Calculated properties

| Crystal | Symmetry | Case | Method | Remark | Result | experiment |
|---|---|---|---|---|---|---|
| Sr2SCl2 | R-3m | on the lattice of Sr2SBr2 | HSE06+D3 | - | calculated minimum vertical band gap 5.239 eV | - |
| HfTeH2 | R3m, no. 160 | - | vdW-DF-cx | - | atomic volume 13.6 Å3/atom | - |
| V2CSn | R-3m, no. 166 | - | HSE | - | frequency of the lowest Γ-point optical mode (negative values denote imaginary frequencies) 95.28 1/cm | - |
| GePb2Te3 | P-3m1, no. 164 | - | GGA-PBEsol | - | θD from the mean sound velocity 212.9 K | - |
| WSe3 | Pm-3m, no. 221 | (001) biaxial strain, ε = +1.6% | r²SCAN | - | mass density 5.737 g/cm³; average nearest-neighbor distance 2.468 Å; largest W–ligand distance in the first coordination shell 2.499 Å | - |
| BaInAs | P3m1, no. 156 | - | GGA-PBEsol | without LO-TO splitting | maximum zone-center phonon frequency (no LO-TO splitting) 155 1/cm | - |
| ordered Sc0.625In0.375N | Pmmm, no. 47 | - | OFR2 | - | formation energy per atom -1.31 eV per atom | - |
| Mg2RuGa3 | R-3m | -1% biaxial strain in the (0001) plane | HSE | - | atomic volume 16.3 Å3/atom | - |
| Cs4RbCuO2S | P4/mmm, no. 123 | - | MACE-MPA-0 (machine-learned potential) | - | bulk elastic modulus 22 GPa | - |
| MgSnF6 | Fm-3m, no. 225 | - | TM | - | electron effective mass 0.61 m0 | - |
| Pt5Al | P-62m | - | optB86b-vdW | - | atomic volume 15.2 Å3/atom | - |
| ordered Cd0.5Zn0.5SiSb0.5P1.5 | P1, no. 1 | under an applied pressure of 2 GPa | GLLB-SC | - | calculated Eg 1.70 eV | - |
| Ag2Te2Se | C2/m, no. 12 | shear strain of +2.4% between the [100] and [010] directions | GGA-PBEsol | - | electronic DOS in a window of about ±0.2 eV centered on the Fermi energy 0.546 states/eV per atom; E_strain 0.042 meV/atom; shear stress σs 0.034 GPa | - |
| BaAgAuS2 | Cmme, no. 67 | - | GGA-PBEsol | - | shear sound speed (polycrystalline) 1.668 km/s; θD from the mean sound velocity 198.7 K | - |
| GeS | P3m1, no. 156 | - | r2SCAN+rVV10 | - | lattice parameter along the a axis 3.465 Å; unit-cell parameter c 4.532 Å; mass density 3.689 g/cm³; average nearest-neighbor distance 2.413 Å; shortest bond length from Ge to its first coordination sphere 2.413 Å; largest Ge–ligand distance in the first coordination shell 2.413 Å | GeS (amorphous): density 3.31 g/cm³ (red-brown form, specific gravity) |
| weberite-type La3TaO7 | - | uniaxial [100] strain of -1% | r²SCAN | - | largest Ta–ligand distance in the first coordination shell 2.006 Å; ⟨ε⊥⟩ 0.398 % | - |
| NS2O | P-1, no. 2 | under an applied pressure of 8 GPa | HSE06+D3(BJ) | - | atomic volume 13.8 Å3/atom | - |
| InGa3P4 | R3m | on the lattice of InGa3As4 | PBEsol+D3(BJ) | - | calculated Eg 0.32 eV | - |
| zinc-blende BP | F-43m | -3.6% biaxial strain in the (111) plane | DD-RSH-CAM | - | calculated Eg 1.56 eV | unstrained BP (adamantine, F-43m): band gap 2.0 eV (300 K) |
| Co3Ag2Ru3 | P3m1, no. 156 | fixed Co3Ag2Cu3 cell | r²SCAN | - | average nearest-neighbor distance 2.514 Å; average Ru-site bond length (12 nearest neighbors) 2.628 Å | - |
| AgZn2InSe4 | I-42m, no. 121 | (001) biaxial strain, ε = -4.5% | AM05 | - | E_strain 19.98 meV/atom; ⟨σ∥⟩ (tension positive) -2.725 GPa | - |
| BaRuPb2O6 | R-3, no. 148 | fixed CaRuPb2O6 cell | PBEsol+DMFT | - | largest long-lived d-shell local moment in the paramagnetic state 1.027 μB; instantaneous d-shell moment (maximum over sites) 1.918 μB; quasiparticle mass enhancement factor m*/mb 2.092 | - |
| Zn3WN4 | I-42m, no. 121 | biaxially strained by -3% in the (100) plane, cell otherwise fixed | HSE | - | calculated minimum vertical band gap 3.544 eV | - |
| hexagonal-diamond Ge | P63/mmc | +0.8% biaxial strain in the (0001) plane | PET-OMat-S (machine-learned potential) | - | E_strain 1.277 meV/atom; ⟨σ∥⟩ (tension positive) 1.050 GPa | - |
| KHI2 | R-3m | - | AFQMC | - | E_coh 2.268 eV per atom | - |
| ordered MgS0.5Se0.5 | R-3m, no. 166 | (0001) biaxial strain, ε = -0.5% | HSE | - | calculated Eg 2.86 eV | - |
| Ba3Be3AsP2H3 | R3 | - | LDA | - | formation energy per atom -0.77 eV per atom | - |
| MgZrPdCu | F-43m, no. 216 | - | r²SCAN | - | electronic DOS in a window of about ±0.2 eV centered on the Fermi energy 0.728 states/eV per atom; Fermi velocity averaged over the Fermi surface 4.310 10⁵ m/s; Drude plasma energy ħω_p averaged over directions 4.973 eV; orientationally averaged ρλ figure of merit 9.771 10⁻¹⁶ Ω m² | - |
| Cd3Sc3Bi3SeS2 | Cm | - | HSE | - | calculated minimum vertical band gap 0.750 eV | - |
| RuPdAs | P4/nmm, no. 129 | - | PET-MAD-S 1.6 (machine-learned potential) | without LO-TO splitting | maximum zone-center phonon frequency (no LO-TO splitting) 296 1/cm | - |
| MgAgPdZn | F-43m, no. 216 | - | GGA-PBEsol | - | formation energy per atom -0.40 eV per atom | - |
| Bi3AsO4F4 | P1, no. 1 | - | SevenNet-0+D3(BJ) (machine-learned potential) | - | atomic volume 16.9 Å3/atom | - |